Calculated properties

Fe2(HPO3)3 [P63/m] by r²SCAN+U -> closest H–P contact distance 1.40 angstrom, closest P–O contact distance 1.52 angstrom, closest Fe–O contact distance 1.93 angstrom
Sn4CuNiSr2 [Amm2] by r2SCAN -> closest Ni–Sn contact distance 2.53 angstrom, closest Cu–Sn contact distance 2.56 angstrom, closest Sr–Sn contact distance 3.43 angstrom, closest Sr–Cu contact distance 3.46 angstrom
Pd2P2O7 [C2/m] by r2SCAN -> closest P–O contact distance 1.51 angstrom, closest Pd–O contact distance 1.99 angstrom
Rb2Zr(PO4)2 [P-3] by r2SCAN -> closest P–O contact distance 1.51 angstrom, closest Zr–O contact distance 2.08 angstrom, closest Rb–O contact distance 2.79 angstrom
Au4Sr2Ba [Immm] by r2SCAN -> NN Au–Au separation 2.83 angstrom, closest Sr–Au contact distance 3.20 angstrom, closest Ba–Au contact distance 3.46 angstrom
Cu5PtNi2 [I4/mmm] by r2SCAN -> closest Ni–Cu contact distance 2.47 angstrom, closest Pt–Cu contact distance 2.57 angstrom
Al7Au16Zr6 [Fm-3m] by r2SCAN -> closest Au–Al contact distance 2.57 angstrom, closest Zr–Au contact distance 2.92 angstrom
AgCu4Nd [F-43m] by r2SCAN -> NN Cu–Cu separation 2.50 angstrom, closest Cu–Ag contact distance 2.97 angstrom, closest Nd–Cu contact distance 2.98 angstrom
Np2RhRb2S6 [C2/m] by r²SCAN+rVV10 -> closest Rh–S contact distance 2.46 angstrom, closest Np–S contact distance 2.71 angstrom, closest Rb–S contact distance 3.28 angstrom
FeNaCsBr4 [P-1] by r²SCAN+U+rVV10 -> closest Fe–Br contact distance 2.42 angstrom, closest Na–Br contact distance 2.87 angstrom, closest Cs–Br contact distance 3.49 angstrom
Au2IrSc8 [C2/m] by r2SCAN -> closest Sc–Ir contact distance 2.69 angstrom, closest Sc–Au contact distance 2.70 angstrom
PdCu6Au [P4/mmm] by r2SCAN -> NN Cu–Cu separation 2.59 angstrom, closest Pd–Cu contact distance 2.59 angstrom, closest Cu–Au contact distance 2.62 angstrom
Ga8Pd4Sr [I4/mmm] by r2SCAN -> NN Ga–Ga separation 2.61 angstrom, closest Pd–Ga contact distance 2.62 angstrom, closest Sr–Ga contact distance 3.13 angstrom
ThSb2 [P4/nmm] by r²SCAN+rVV10 -> NN Sb–Sb separation 3.10 angstrom, closest Th–Sb contact distance 3.21 angstrom
Ba2PoF2 [I4/mmm] by r²SCAN+rVV10 -> closest Ba–F contact distance 2.64 angstrom, closest Ba–Po contact distance 3.73 angstrom
InCr4GeN2 [P-6m2] by r2SCAN -> closest Cr–N contact distance 1.97 angstrom, closest Cr–Ge contact distance 2.62 angstrom, closest Cr–In contact distance 2.94 angstrom
IrAg2F6 [P42/mnm] by r2SCAN -> closest Ir–F contact distance 1.93 angstrom, closest Ag–F contact distance 2.36 angstrom
Zn4CoBa2 [I4/mmm] by r2SCAN -> closest Co–Zn contact distance 2.26 angstrom, closest Ba–Zn contact distance 3.37 angstrom
AgCs6I5 [C2/m] by r²SCAN+rVV10 -> closest Cs–Ag contact distance 3.78 angstrom, closest Cs–I contact distance 3.82 angstrom
Zr4C3P [R-3m] by r2SCAN -> closest Zr–C contact distance 2.31 angstrom, closest Zr–P contact distance 2.65 angstrom
ZrAg3S4 [P-43m] by r²SCAN+rVV10 -> closest Zr–S contact distance 2.42 angstrom, closest Ag–S contact distance 2.56 angstrom
Sr3As2O8 [P21/c] by r2SCAN -> closest As–O contact distance 1.68 angstrom, closest Sr–O contact distance 2.45 angstrom
Au2GeS3 [Cmc21] by r²SCAN+rVV10 -> closest Ge–S contact distance 2.22 angstrom, closest Au–S contact distance 2.32 angstrom
Mo2ScYC3 [Cm] by r2SCAN -> closest Mo–C contact distance 2.01 angstrom, closest Sc–C contact distance 2.31 angstrom, closest Y–C contact distance 2.36 angstrom